Simulation summary

Calculations on CCHCHCHCCHC* + O* → CCHCCHCHCC* + OH* on Ru(10$\bar{1}$1) with r²SCAN+rVV10//rev-vdW-DF2 (remark: not checked against measurements) yield a reaction energy at infinite separation of the adsorbed species of 0.67 eV.